Relaxed structures from a DFT study of these cases:
- C on Si's site with added F near the interface of nitrided SiO2 on the polar faces of 4H-SiC
- C on Si's site near the interface of nitrided SiO2 on the polar faces of 4H-SiC

They can include metastable forms and reference structures, such as a clean host or a free molecule. Learned potentials proposed many of the starting structures, and made any amorphous part.

A periodic cell (C84FH3N13O62Si121, charge -1), relaxed in r2SCAN:
284
Lattice="11.0972 0 0 -0.4268 11.089 0 -0.4669 -0.38 26.8402" pbc="T T T"
C 7.958 0.734 0.563
C 2 2.091 0.716
C 3.261 7.327 0.693
C 0.182 7.984 0.691
C 10.096 2.97 0.793
C 6.312 6.543 0.775
N 4.979 1.409 0.933
C 1.186 5.093 0.852
N 8.35 8.818 0.901
N 5.38 9.601 0.877
N 2.425 10.288 0.946
N 10.518 11.006 0.909
N 7.061 3.636 0.981
N 4.164 4.316 0.975
N 9.22 5.855 1.003
Si 9.703 1.169 1.327
Si 5.001 7.888 1.294
Si 1.967 8.591 1.341
Si 10.022 9.323 1.313
Si 7.078 10.039 1.276
Si 1.552 0.36 1.378
Si 6.647 1.937 1.382
Si 3.732 2.62 1.375
Si 0.73 3.366 1.417
Si 8.743 4.166 1.438
Si 2.917 5.557 1.414
Si 8.022 7.106 1.419
Si 4.113 10.793 1.381
Si 5.809 4.799 1.464
Si -0.188 6.285 1.464
C 9.657 1.17 3.227
C 4.97 7.809 3.203
C 1.964 8.544 3.235
C 10.106 9.277 3.224
C 7.105 10.063 3.198
C 1.554 0.418 3.263
C 6.667 1.894 3.279
C 3.674 2.627 3.264
C 0.706 3.372 3.272
C 8.794 4.117 3.297
C 5.818 4.845 3.331
C 2.856 5.621 3.265
C -0.149 6.327 3.308
C 7.952 7.084 3.288
C 4.113 10.771 3.266
Si 6.25 0.169 3.903
Si 3.258 0.91 3.919
Si 0.28 1.644 3.9
Si 8.372 2.384 3.913
Si 2.415 3.891 3.865
Si 10.508 4.602 3.909
Si 7.522 5.352 3.941
Si 4.555 6.099 3.91
Si 1.56 6.832 3.9
Si 9.663 7.575 3.914
Si 6.677 8.328 3.873
Si 3.685 9.04 3.876
Si 0.701 9.788 3.905
Si 8.816 10.522 3.863
Si 5.362 3.112 3.971
C 2.373 3.948 5.696
C 6.257 0.148 5.794
C 3.264 0.909 5.819
C 0.297 1.659 5.792
C 8.372 2.373 5.798
C 10.495 4.622 5.774
C 7.518 5.339 5.815
C 4.553 6.104 5.786
C 1.55 6.85 5.78
C 9.663 7.578 5.795
C 6.682 8.307 5.775
C 3.691 9.033 5.777
C 0.715 9.798 5.815
C 8.826 10.513 5.763
C 5.312 3.102 5.904
Si 9.685 1.144 6.404
Si 0.705 3.424 6.353
Si 8.806 4.104 6.41
Si 2.842 5.637 6.39
Si -0.157 6.345 6.403
Si 7.959 7.065 6.426
Si 4.982 7.812 6.425
Si 1.99 8.553 6.435
Si 10.11 9.296 6.43
Si 7.124 10.019 6.419
Si 4.13 10.749 6.43
Si 1.588 0.434 6.49
Si 6.659 1.857 6.482
Si 3.465 2.674 6.466
Si 5.801 4.848 6.463
C 0.95 3.447 8.187
C 9.765 1.108 8.276
C 6.75 1.769 8.33
C 2.525 2.895 8.304
C 8.881 4.076 8.275
C 5.813 4.856 8.319
C 2.854 5.691 8.258
C -0.154 6.353 8.276
C 7.993 7.051 8.315
C 5.018 7.786 8.315
C 2.008 8.513 8.327
C 10.159 9.3 8.32
C 7.172 9.985 8.31
C 4.163 10.624 8.308
C 1.722 0.429 8.407
F 4.801 2.828 8.844
Si 10.228 2.832 8.831
Si 1.174 5.181 8.85
Si 8.045 0.621 8.933
Si 7.13 3.549 8.912
Si 9.274 5.802 8.919
Si 6.276 6.537 8.938
Si 8.451 8.774 8.944
Si -0.025 -0.063 8.964
Si 3.913 4.328 8.956
Si 3.311 7.321 8.954
Si 0.304 8.039 8.951
Si 5.475 9.473 8.954
Si 2.459 10.19 8.977
Si 4.819 1.173 9.106
C 2.592 1.611 9.112
C 2.148 1.942 10.609
C 10.141 2.811 10.681
C 1.192 5.089 10.716
C 8.042 0.603 10.838
C 7.152 3.558 10.816
C 9.291 5.777 10.821
C 6.298 6.519 10.84
C 8.449 8.753 10.841
C -0.066 -0.125 10.864
C 5.03 1.278 10.938
C 4.123 4.303 10.87
C 3.31 7.248 10.869
C 0.308 7.994 10.865
C 5.457 9.451 10.864
C 2.473 10.168 10.895
Si 0.829 3.262 11.026
Si 9.757 1.123 11.426
Si 6.743 1.828 11.443
Si 8.896 4.028 11.393
Si 5.871 4.787 11.446
Si 8.014 7.019 11.43
Si 1.646 0.341 11.505
Si 3.73 2.547 11.485
Si 2.856 5.521 11.493
Si -0.095 6.243 11.464
Si 5.018 7.72 11.498
Si 2.015 8.454 11.505
Si 10.151 9.255 11.482
Si 7.162 9.975 11.463
Si 4.176 10.658 11.528
C 0.829 3.255 12.783
C 9.771 1.143 13.33
C 6.732 1.848 13.323
C 8.944 4.012 13.32
C 8.031 7.022 13.3
C 3.729 2.569 13.394
C 5.934 4.793 13.38
C 2.852 5.474 13.434
C -0.093 6.21 13.424
C 5.004 7.686 13.427
C 2 8.442 13.399
C 10.148 9.276 13.398
C 7.152 9.976 13.359
C 4.176 10.657 13.411
C 1.639 0.372 13.508
Si -0.318 4.328 13.809
Si 0.409 1.802 13.856
Si 8.455 2.33 13.918
Si 2.255 3.698 13.862
Si 7.7 5.289 13.901
Si 8.847 10.527 13.95
Si 6.299 0.126 13.967
Si 3.373 0.847 14.034
Si 5.467 3.092 13.99
Si 4.586 5.926 14.046
Si 9.71 7.54 13.95
Si 6.736 8.227 13.977
Si 3.718 8.932 13.963
Si 1.592 6.688 14.091
Si 0.751 9.705 14.083
C 0.76 3.277 15.125
O 7.982 5.399 15.526
H 6.752 8.215 15.46
O 8.443 2.18 15.566
O 3.518 8.876 15.589
O 8.603 10.725 15.592
N 6.35 0.39 15.716
O 3.678 0.939 15.665
O 4.58 5.653 15.694
N 9.539 7.726 15.67
N 5.418 3.079 15.761
N 0.76 9.391 15.841
N 1.642 6.749 15.881
Si 7.974 0.748 16.197
H 0.712 3.27 16.212
Si 5.101 1.443 16.309
Si 2.15 8.389 16.308
Si 9.008 6.271 16.423
Si 5.032 4.47 16.726
O 10.373 5.396 16.729
Si -0.605 8.735 16.706
Si 0.621 6.217 17.194
O 6.126 5.153 17.729
O 8.235 6.736 17.74
O 0.038 7.647 17.744
O 7.968 0.875 17.781
O 3.922 3.909 17.819
O 2.598 8.379 17.842
O 9.765 9.646 17.838
O 4.943 1.508 17.931
Si 6.883 6.34 18.514
O 1.165 5.63 18.634
Si 4.004 2.574 18.746
O 5.974 7.676 18.676
O 0.281 0.621 18.817
O 2.523 1.96 18.948
Si 10.01 10.442 19.218
Si 7.636 0.382 19.273
O 6.034 10.343 19.305
Si 2.477 8.834 19.368
O 2.078 10.401 19.378
Si 1.722 0.72 19.558
Si 5.548 8.837 19.725
O 9.004 -0.269 19.799
O 7.433 5.822 19.939
Si 0.68 6.369 20.035
O 3.961 8.769 19.996
O 7.419 1.726 20.143
O 10.136 6.221 20.129
O 1.44 7.824 20.114
O 4.605 2.812 20.221
O -0.379 9.794 20.567
Si 8.797 5.527 20.758
O 8.918 3.898 20.867
O 6.244 8.459 21.128
O 1.407 0.86 21.158
Si 7.909 2.713 21.343
O 1.176 5.647 21.405
Si 5.111 2.63 21.741
Si 0.195 10.676 21.827
O 6.535 3.394 21.892
O 5.425 1.088 22.152
O 8.554 6.14 22.226
O 7.576 10.444 22.175
O 8.637 1.85 22.509
Si 6.588 9.217 22.497
O 10.508 0.055 22.766
O 3.972 3.141 22.754
O 1.246 9.917 22.801
Si 8.955 0.342 23.017
Si 1.276 5.799 23.007
O 5.278 9.815 23.225
O 2.326 6.948 23.439
O 7.308 8.171 23.449
Si 5.262 0.246 23.526
Si 7.709 6.619 23.496
O 1.818 4.394 23.564
O 6.382 5.708 23.679
O -0.116 6.148 23.739
O 3.7 0.25 23.856
Si 3.17 3.676 24.044
Si 2.019 10.382 24.157
O 8.611 0.029 24.585
O 4.574 7.331 24.678
O 6.125 0.863 24.771
O 4.184 4.692 24.787
Si 5.279 5.876 24.841
O 8.616 6.562 24.81
Si 2.979 7.55 24.784
O 2.571 9.088 24.924
O 1.482 0.155 25.117
O 2.629 2.543 25.064
Si 10.105 6.075 25.102
O -0.079 2.182 25.207
O 8.24 2.385 25.34
O 9.949 4.489 25.449
Si 7.579 0.881 25.527
Si 1.398 1.674 25.686
Si 9.703 2.932 25.821
O 2.508 6.739 26.112
O -0.314 7.179 26.117
O 6.1 5.886 26.222
H 0.762 4.718 26.602

A periodic cell (C84FH3N13O62Si121, charge -2, net moment 1 μB), relaxed in r2SCAN:
284
Lattice="11.0972 0 0 -0.4268 11.089 0 -0.4669 -0.38 26.8402" pbc="T T T"
C 7.986 0.692 0.534
C 2.017 2.056 0.709
C 3.286 7.289 0.703
C 0.207 7.943 0.704
C 10.118 2.937 0.79
C 6.339 6.518 0.762
N 5.001 1.38 0.908
C 1.21 5.055 0.861
N 8.374 8.785 0.893
N 5.402 9.566 0.851
N 2.446 10.247 0.936
N 10.539 10.964 0.9
N 7.089 3.606 0.962
N 4.188 4.287 0.968
N 9.249 5.82 1.005
Si 9.72 1.137 1.312
Si 5.026 7.859 1.285
Si 1.992 8.55 1.348
Si 10.046 9.284 1.314
Si 7.096 10.009 1.258
Si 1.571 0.319 1.37
Si 6.686 1.892 1.351
Si 3.753 2.586 1.364
Si 0.749 3.33 1.418
Si 8.773 4.125 1.444
Si 5.841 4.775 1.442
Si 2.938 5.516 1.433
Si 8.051 7.075 1.417
Si 4.142 10.76 1.367
Si -0.161 6.241 1.485
C 1.576 0.38 3.249
C 9.68 1.127 3.215
C 6.715 1.845 3.224
C 3.706 2.588 3.248
C 4.994 7.78 3.188
C 1.988 8.503 3.242
C 10.128 9.235 3.224
C 7.13 10.026 3.185
C 4.143 10.733 3.248
C 0.73 3.325 3.273
C 8.831 4.083 3.308
C 5.855 4.824 3.301
C 2.877 5.566 3.293
C -0.123 6.281 3.333
C 7.979 7.052 3.285
Si 6.277 0.138 3.87
Si 3.286 0.869 3.89
Si 0.297 1.598 3.886
Si 8.403 2.348 3.883
Si 5.432 3.07 3.888
Si 2.434 3.822 3.898
Si 10.548 4.551 3.936
Si 7.557 5.322 3.931
Si 4.586 6.071 3.899
Si 1.588 6.79 3.914
Si 9.688 7.535 3.917
Si 6.703 8.294 3.863
Si 3.711 9.01 3.864
Si 0.723 9.752 3.893
Si 8.839 10.481 3.853
C 5.47 3.028 5.74
C 2.381 3.822 5.745
C 6.284 0.12 5.779
C 3.287 0.861 5.779
C 0.295 1.6 5.779
C 8.422 2.341 5.786
C 10.557 4.554 5.831
C 7.572 5.32 5.811
C 4.596 6.11 5.76
C 1.582 6.809 5.803
C 9.696 7.538 5.807
C 6.706 8.281 5.774
C 3.715 9.01 5.775
C 0.733 9.763 5.807
C 8.84 10.476 5.761
Si 1.594 0.412 6.434
Si 9.692 1.105 6.393
Si 6.71 1.845 6.402
Si 3.683 2.59 6.439
Si 0.75 3.305 6.432
Si 8.839 4.076 6.413
Si 5.856 4.81 6.435
Si 2.87 5.571 6.418
Si -0.121 6.298 6.418
Si 7.984 7.046 6.422
Si 5.001 7.791 6.411
Si 2.01 8.527 6.425
Si 10.126 9.264 6.417
Si 7.134 9.991 6.404
Si 4.142 10.732 6.406
F 4.174 4.248 7.135
C 9.673 1.105 8.28
C 6.662 1.877 8.31
C 8.871 4.073 8.292
C -0.128 6.291 8.301
C 7.998 7.063 8.322
C 4.997 7.779 8.319
C 1.997 8.566 8.329
C 10.144 9.286 8.316
C 7.128 9.999 8.306
C 4.145 10.717 8.311
C 1.621 0.551 8.36
C 3.489 2.469 8.414
C 0.866 3.208 8.355
C 5.935 4.843 8.393
C 2.825 5.646 8.351
Si -0.1 -0.059 8.943
Si 7.96 0.639 8.932
C 2.035 2.046 8.917
Si 10.142 2.814 8.875
Si 1.181 5.072 8.916
Si 9.273 5.804 8.933
Si 8.427 8.791 8.94
Si 5.421 9.493 8.944
Si 4.928 1.357 8.952
Si 7.157 3.595 8.955
Si 4.1 4.32 8.964
Si 6.291 6.558 8.966
Si 3.277 7.321 8.974
Si 0.301 8.026 8.952
Si 2.427 10.295 8.958
C 2.017 2.086 10.561
C 10.079 2.837 10.727
C -0.119 -0.089 10.849
C 7.982 0.637 10.837
C 4.991 1.365 10.847
C 1.157 5.115 10.778
C 9.269 5.806 10.844
C 8.416 8.787 10.842
C 7.141 3.595 10.854
C 4.141 4.345 10.886
C 6.276 6.564 10.867
C 3.28 7.291 10.886
C 0.281 8.027 10.868
C 5.413 9.493 10.855
C 2.425 10.241 10.871
Si 0.736 3.329 11.111
Si 9.701 1.151 11.439
Si 6.695 1.874 11.446
Si 3.682 2.604 11.409
Si 8.864 4.064 11.44
Si 7.991 7.055 11.445
Si 1.59 0.42 11.452
Si 5.862 4.829 11.479
Si 2.841 5.553 11.498
Si -0.121 6.284 11.489
Si 4.985 7.765 11.505
Si 1.985 8.509 11.494
Si 10.118 9.288 11.476
Si 7.117 10.005 11.456
Si 4.139 10.733 11.469
C 0.761 3.3 12.848
C 9.722 1.172 13.344
C 6.682 1.884 13.322
C 3.676 2.605 13.346
C 8.002 7.062 13.317
C 8.909 4.051 13.365
C 5.907 4.835 13.406
C 2.826 5.509 13.445
C 4.97 7.729 13.436
C 1.967 8.493 13.389
C 10.113 9.315 13.396
C 7.111 10.011 13.352
C 4.137 10.712 13.364
C 1.594 0.425 13.473
C -0.124 6.252 13.451
Si 6.253 0.161 13.949
Si 0.362 1.832 13.893
Si 8.406 2.362 13.928
Si 2.22 3.734 13.881
Si -0.359 4.372 13.872
Si 7.666 5.331 13.929
Si 3.686 8.989 13.94
Si 3.33 0.891 13.991
Si 5.412 3.128 13.973
Si 9.681 7.583 13.958
Si 6.702 8.266 13.983
Si 8.805 10.557 13.951
Si 4.554 5.968 14.061
Si 1.568 6.736 14.086
Si 0.717 9.757 14.064
C 0.738 3.303 15.178
H 6.721 8.262 15.466
O 3.626 0.973 15.629
O 8.382 2.197 15.576
O 7.957 5.451 15.553
O 3.491 8.952 15.571
O 8.548 10.741 15.594
N 6.294 0.41 15.703
N 5.357 3.105 15.747
O 4.557 5.697 15.714
N 9.515 7.777 15.679
N 0.735 9.448 15.829
N 1.63 6.81 15.879
Si 7.916 0.759 16.194
Si 5.045 1.466 16.285
H 0.711 3.29 16.267
Si 2.131 8.454 16.296
Si 8.992 6.324 16.435
Si 5.009 4.497 16.726
O 10.36 5.452 16.733
Si -0.62 8.785 16.701
Si 0.612 6.274 17.189
O 6.127 5.16 17.72
O 0.029 7.702 17.743
O 7.915 0.873 17.778
O 3.916 3.941 17.84
O 8.224 6.777 17.76
O 2.583 8.449 17.831
O 9.748 9.694 17.834
O 4.896 1.519 17.91
Si 6.875 6.344 18.52
O 1.163 5.673 18.621
O 5.951 7.669 18.691
O 0.289 0.651 18.818
Si 3.997 2.596 18.752
O 2.51 2.004 18.978
Si 10.009 10.477 19.215
Si 7.622 0.391 19.278
O 6.036 10.336 19.329
Si 2.468 8.866 19.369
O 2.087 10.438 19.405
Si 1.72 0.752 19.577
Si 5.539 8.832 19.742
O 9.009 -0.22 19.798
O 7.431 5.81 19.936
Si 0.677 6.39 20.033
O 3.95 8.777 19.999
O 7.401 1.741 20.136
O 10.133 6.226 20.119
O 1.432 7.85 20.107
O 4.628 2.809 20.218
O -0.377 9.814 20.553
Si 8.798 5.526 20.756
O 8.922 3.895 20.866
O 6.231 8.437 21.141
O 1.392 0.883 21.172
Si 7.913 2.71 21.343
O 1.176 5.664 21.397
Si 5.123 2.617 21.743
Si 0.201 10.678 21.828
O 6.543 3.389 21.905
O 5.442 1.075 22.146
O 7.586 10.421 22.147
O 8.562 6.142 22.219
O 8.649 1.829 22.487
Si 6.599 9.201 22.503
O 3.974 3.118 22.745
O 10.511 0.032 22.769
O 1.265 9.913 22.779
Si 8.957 0.321 23.003
Si 1.277 5.789 23.006
O 5.297 9.808 23.231
O 2.325 6.935 23.441
Si 5.279 0.239 23.529
O 1.829 4.377 23.533
Si 7.723 6.606 23.502
O 7.332 8.162 23.451
O 6.391 5.702 23.662
O -0.115 6.122 23.738
O 3.714 0.238 23.842
Si 3.174 3.66 24.038
Si 2.035 10.368 24.147
O 8.606 -0.01 24.559
O 4.58 7.314 24.652
O 6.143 0.86 24.764
O 4.195 4.678 24.765
Si 5.289 5.864 24.831
O 8.63 6.535 24.81
Si 2.986 7.53 24.788
O 2.585 9.072 24.905
O 1.496 0.137 25.098
O 2.632 2.529 25.05
Si 10.117 6.043 25.115
O -0.065 2.152 25.19
O 8.269 2.349 25.323
O 9.965 4.456 25.44
Si 7.601 0.851 25.526
Si 1.408 1.651 25.687
Si 9.725 2.9 25.825
O 2.525 6.716 26.113
O -0.295 7.141 26.123
O 6.119 5.881 26.2
H 0.787 4.69 26.611

A periodic cell (C84FH3N13O62Si121, charge -2, net moment 1 μB), relaxed in r2SCAN:
284
Lattice="11.0972 0 0 -0.4268 11.089 0 -0.4669 -0.38 26.8402" pbc="T T T"
C 7.976 0.707 0.54
C 2.009 2.069 0.713
C 3.272 7.301 0.708
C 0.196 7.96 0.698
C 10.107 2.948 0.789
C 6.325 6.528 0.763
N 4.989 1.387 0.916
C 1.196 5.07 0.861
N 8.366 8.796 0.892
N 5.394 9.578 0.862
N 2.435 10.262 0.944
N 10.531 10.981 0.9
N 7.076 3.618 0.957
N 4.174 4.296 0.969
N 9.236 5.836 0.999
Si 9.717 1.144 1.323
Si 5.014 7.867 1.298
Si 10.036 9.301 1.318
Si 7.092 10.014 1.268
Si 1.562 0.336 1.381
Si 6.667 1.911 1.351
Si 3.741 2.599 1.378
Si 0.739 3.344 1.428
Si 8.755 4.147 1.437
Si 5.824 4.784 1.448
Si 2.925 5.525 1.443
Si 8.036 7.086 1.419
Si 1.979 8.566 1.355
Si 4.126 10.77 1.375
Si -0.174 6.263 1.48
C 9.672 1.145 3.219
C 6.705 1.856 3.222
C 4.98 7.787 3.195
C 1.976 8.516 3.245
C 10.118 9.257 3.225
C 7.119 10.037 3.188
C 1.563 0.396 3.259
C 3.691 2.6 3.258
C 0.711 3.345 3.274
C 8.808 4.099 3.292
C 5.837 4.834 3.302
C 2.86 5.576 3.297
C -0.137 6.306 3.317
C 7.966 7.068 3.283
C 4.131 10.744 3.253
Si 6.268 0.149 3.886
Si 3.274 0.881 3.91
Si 0.288 1.626 3.913
Si 8.393 2.364 3.898
Si 5.417 3.08 3.902
Si 2.41 3.833 3.921
Si 10.521 4.579 3.932
Si 7.535 5.337 3.937
Si 4.566 6.076 3.916
Si 1.572 6.801 3.926
Si 9.675 7.556 3.923
Si 6.686 8.307 3.872
Si 3.699 9.017 3.88
Si 0.714 9.768 3.911
Si 8.826 10.502 3.862
C 5.455 3.031 5.748
C 6.276 0.132 5.782
C 3.282 0.862 5.789
C 0.291 1.629 5.8
C 8.411 2.361 5.785
C 2.348 3.827 5.758
C 10.506 4.603 5.787
C 7.536 5.343 5.806
C 4.568 6.104 5.774
C 1.559 6.82 5.803
C 9.671 7.572 5.801
C 6.686 8.296 5.774
C 3.703 9.014 5.78
C 0.725 9.782 5.819
C 8.828 10.499 5.761
Si 9.691 1.131 6.408
Si 6.706 1.856 6.412
Si 8.81 4.108 6.415
Si 2.838 5.57 6.434
Si -0.154 6.327 6.421
Si 7.964 7.064 6.426
Si 4.984 7.79 6.423
Si 1.999 8.532 6.439
Si 10.115 9.291 6.43
Si 7.127 10.005 6.412
Si 4.139 10.733 6.421
Si 1.595 0.435 6.468
Si 3.657 2.584 6.47
Si 0.691 3.371 6.476
Si 5.829 4.813 6.451
F 4.137 4.196 7.158
C 9.694 1.139 8.281
C 6.699 1.87 8.311
C 0.605 3.487 8.279
C 8.779 4.114 8.283
C -0.172 6.385 8.293
C 7.977 7.083 8.32
C 4.991 7.773 8.323
C 2.008 8.537 8.333
C 10.145 9.335 8.322
C 7.137 10.008 8.308
C 4.169 10.697 8.317
C 1.692 0.484 8.396
C 3.552 2.404 8.444
C 5.882 4.844 8.404
C 2.796 5.631 8.351
Si 10.097 2.899 8.838
Si 7.996 0.649 8.931
Si 1.099 5.123 8.876
Si 9.252 5.826 8.919
Si 0.291 8.064 8.95
Si 8.434 8.804 8.941
Si 5.436 9.48 8.947
Si -0.07 -0.02 8.956
Si 4.999 1.328 8.961
Si 7.122 3.608 8.952
Si 4.059 4.29 8.98
Si 6.278 6.552 8.968
Si 3.27 7.292 8.972
Si 2.462 10.241 8.976
C 2.409 1.66 9.11
C 2.121 1.978 10.58
C 10.082 2.833 10.698
C 1.161 5.114 10.748
C 8.006 0.626 10.837
C 9.272 5.803 10.833
C 8.431 8.78 10.844
C -0.091 -0.091 10.861
C 5.032 1.339 10.858
C 7.145 3.585 10.852
C 4.142 4.316 10.898
C 6.284 6.549 10.869
C 3.293 7.268 10.887
C 0.292 8.025 10.869
C 5.434 9.474 10.86
C 2.453 10.199 10.889
Si 0.785 3.286 10.978
Si 9.724 1.153 11.424
Si 3.729 2.569 11.442
Si 8.879 4.056 11.418
Si 8.001 7.045 11.44
Si 1.624 0.371 11.492
Si 6.724 1.862 11.451
Si 5.867 4.813 11.478
Si 2.84 5.532 11.482
Si -0.111 6.27 11.467
Si 4.997 7.747 11.505
Si 2 8.481 11.501
Si 10.134 9.284 11.477
Si 7.137 9.996 11.457
Si 4.162 10.711 11.477
C 0.802 3.264 12.755
C 9.745 1.161 13.334
C 6.71 1.87 13.329
C 8.928 4.038 13.345
C 8.017 7.047 13.314
C 3.711 2.582 13.368
C 5.924 4.819 13.408
C 2.839 5.489 13.434
C -0.109 6.235 13.434
C 4.985 7.712 13.438
C 1.983 8.467 13.399
C 10.13 9.299 13.4
C 7.131 9.998 13.356
C 4.159 10.693 13.378
C 1.617 0.393 13.498
Si 0.388 1.822 13.842
Si 2.234 3.71 13.831
Si -0.328 4.346 13.8
Si 8.435 2.352 13.924
Si 7.687 5.313 13.92
Si 3.702 8.967 13.948
Si 8.827 10.547 13.947
Si 6.277 0.147 13.956
Si 3.353 0.87 14.013
Si 5.441 3.112 13.983
Si 9.698 7.561 13.953
Si 6.718 8.252 13.982
Si 4.566 5.949 14.054
Si 1.581 6.709 14.083
Si 0.734 9.73 14.076
C 0.752 3.293 15.107
O 7.971 5.426 15.547
H 6.739 8.248 15.466
O 3.654 0.954 15.65
O 8.415 2.193 15.574
O 3.504 8.929 15.58
O 8.578 10.736 15.593
N 6.323 0.401 15.711
O 4.562 5.676 15.709
N 9.532 7.748 15.678
N 5.386 3.092 15.759
N 0.747 9.42 15.841
N 1.64 6.782 15.88
Si 7.947 0.756 16.192
H 0.713 3.29 16.196
Si 5.074 1.454 16.297
Si 2.142 8.425 16.297
Si 9.009 6.292 16.429
Si 5.019 4.484 16.725
O 10.375 5.419 16.734
Si -0.61 8.756 16.705
Si 0.623 6.246 17.189
O 6.127 5.155 17.727
O 0.036 7.671 17.749
O 7.946 0.873 17.779
O 3.921 3.927 17.835
O 8.243 6.745 17.757
O 2.592 8.417 17.835
O 9.754 9.663 17.841
O 4.921 1.511 17.923
Si 6.887 6.337 18.514
O 1.171 5.651 18.628
O 5.976 7.673 18.681
O 0.298 0.627 18.813
Si 4.005 2.585 18.75
O 2.523 1.982 18.973
Si 10.015 10.457 19.214
Si 7.636 0.388 19.273
O 6.047 10.337 19.323
Si 2.48 8.847 19.366
O 2.096 10.418 19.405
Si 1.729 0.732 19.57
Si 5.553 8.831 19.731
O 9.018 -0.231 19.802
O 7.433 5.812 19.939
Si 0.684 6.379 20.032
O 3.965 8.767 19.993
O 7.411 1.735 20.139
O 10.14 6.223 20.127
O 1.445 7.835 20.113
O 4.624 2.812 20.221
O -0.375 9.799 20.559
Si 8.801 5.526 20.756
O 8.924 3.896 20.869
O 6.242 8.44 21.134
O 1.398 0.869 21.167
Si 7.916 2.709 21.343
O 1.179 5.654 21.401
Si 5.121 2.62 21.743
Si 0.201 10.671 21.826
O 6.544 3.385 21.906
O 5.433 1.076 22.147
O 8.561 6.141 22.221
O 7.582 10.43 22.155
O 8.651 1.835 22.494
Si 6.597 9.205 22.497
O 10.512 0.032 22.767
O 3.977 3.123 22.751
O 1.259 9.91 22.79
Si 8.959 0.326 23.006
Si 1.277 5.788 23.007
O 5.29 9.806 23.225
O 2.322 6.936 23.447
Si 5.273 0.237 23.526
O 1.827 4.38 23.546
Si 7.72 6.613 23.499
O 7.328 8.168 23.45
O 6.387 5.709 23.665
O -0.116 6.126 23.739
O 3.71 0.235 23.85
Si 3.175 3.664 24.042
Si 2.027 10.37 24.154
O 8.61 0.001 24.565
O 4.574 7.322 24.66
O 6.138 0.857 24.762
O 4.193 4.685 24.772
Si 5.285 5.872 24.832
O 8.626 6.545 24.81
Si 2.979 7.534 24.793
O 2.572 9.073 24.919
O 1.49 0.144 25.105
O 2.635 2.532 25.057
Si 10.113 6.054 25.112
O -0.066 2.167 25.199
O 8.261 2.358 25.324
O 9.955 4.467 25.444
Si 7.594 0.858 25.523
Si 1.407 1.659 25.691
Si 9.717 2.91 25.823
O 2.524 6.718 26.12
O -0.301 7.158 26.118
O 6.113 5.891 26.204
H 0.778 4.702 26.612
